First-principles data

Crystal, Symmetry, System, Method, Electron effective mass [electron masses]
cubic perovskite YAlO3, -, -, PBEsol, 0.45
Ba2TiSnO6, P4/mmm, "+3% biaxial strain in the (001) plane, other dimensions held", PBEsol, 0.28